CuLi5O4 (C2/m), (100)-oriented surface, 6.7 Å film by HSEsol → computed band gap 2.4 eV
Bi2In8Au, (100)-cut slab, about 8 Å thick (on the ordered crystal's own axes), with Ga for the outermost In by LDA → N(E) within ~0.2 eV of E_F 0.501 states/eV per atom
Ba3Ge4 (Cmmm), neutral barium vacancy defect (Vac(Ba)) (site 2 of 5), 28-atom cell, Ba-rich by r²SCAN (remark: doubtful: it includes the strain energy of another functional's geometry) → formation energy 2.9 eV
SnHgSr (P63mc), (11-20)-oriented surface, 9.8 Å film by HSE (remark: doubtful: it includes the strain energy of another functional's geometry) → surface formation energy 0.7 J/m2
Al7GaN8 (Fmm2), neutral aluminum vacancy defect (Vac(Al)) (site 3 of 4), 48-atom cell by r²SCAN (remark: doubtful: the moment doesn't fit the electron count, so bands are partly filled on this k-mesh) → net μ_spin per cell 0.871 μB, largest atomic spin magnetic moment 0.366 μB
NaCl-type PuSb, (001)-oriented surface, 12.3 Å film by PBEsol+SOC → work function φ 4.1 eV
Al4CuTi5 (P4/mmm), (101)-oriented surface, 8.3 Å film by LDA (remark: doubtful: it includes the strain energy of another functional's geometry) → surface formation energy 2.5 J/m2
Al2PtBa2 (R-3m) by r²SCAN (remark: doubtful: it includes the strain energy of another functional's geometry) → ΔE_f -0.6 eV/atom
Zn2HgMgS4 (R3m), (11-20)-oriented surface, 3.9 Å film by HSE → surface formation energy 0.3 J/m2
SnGe3C6 (R3m) by rVV10 → ΔE_f 1.0 eV/atom
GaPt2Y, (10-10)-cut slab, about 11 Å thick (on the ordered crystal's own axes), with Au for the outermost Pt by HSE → N(E) within ~0.2 eV of E_F 0.406 states/eV per atom
Fe4Al3B2 (P4/mmm), Zn substituting for Al (next to 2 Al, 4 B and 8 Fe), 1 in 12 by r²SCAN → unit-cell edge length a 8.011 Å, c 2.770 Å, average distance from the impurity site to the 14 nearest atoms 2.448 Å, lattice volume change on a per-atom basis -0.030 %
Sc3BiSeS5 (P21/m) by GGA-PBEsol → average electron effective mass 1.13 mₑ
Ti3C2As (P63/mmc), neutral native arsenic interstitial (As(i)), 48-atom cell, from the pure elements by PET-MAD-S 1.6 (machine-learned potential) → formation energy 6.0 eV
Nb3Si2 (P4/mbm), Re substituting for Si, 1 in 12 by r²SCAN+SOC → N(E) within ~0.4 eV of E_F 0.501 states/eV per atom
TiZrSi, (001)-cut slab, about 7 Å thick (on the ordered crystal's own axes), with Hf for the outermost Zr by HSE → work function φ 3.3 eV
VNaCs2I6 (P-3m1), neutral native sodium interstitial (Na(i)), 30-atom cell by r²SCAN+D3(BJ)-ATM (remark: doubtful: the cells may be in different spin or electronic states, so their differences needn't come from the stated change) → N(E) within ~0.4 eV of E_F 0.172 states/eV per atom
Ni2PtW (I-4m2), neutral tungsten-on-nickel antisite (W(Ni)) (site 2 of 2), 36-atom cell, from the pure elements by GGA-PBEsol → formation energy 1.4 eV
Zn4Ru (I4/m) by MACE-MPA-0 (machine-learned potential) (remark: without LO-TO splitting) → top zone-centre optical mode 164 cm-1
Hf3TiIr12 (P4/mmm), neutral Ir vacancy (site 1 of 5), 32-atom cell by PBEsol+DMFT → maximum long-time d-shell magnetic moment in the paramagnetic phase 0.041 μB, largest instantaneous d-electron local moment 1.562 μB
LiPF6 (Fm-3m), (001) surface, 14.6 Å film by optB88-vdW → ionization potential 10.1 eV
Pd3Pt4TiSi8 (Pm) by TM → N(E) within ~0.4 eV of E_F 0.382 states/eV per atom
Al2GaIn3P6 (Pm), neutral phosphorus-on-aluminum antisite (P(Al)) (site 1 of 2), 24-atom cell, from the pure elements by GGA-PBEsol → formation energy 2.8 eV
Ag6RbCsTe4 (C2/m) by rev-vdW-DF2 → direction-averaged hole mass m_h (harmonic mean) 0.546 mₑ